At the r2SCAN level, Ga₅ZnTa₂ [P4̄m2, No. 115] (remark: +0.42 eV on another face) shows a r2SCAN adsorption energy of H relative to that of N of 1.14 eV.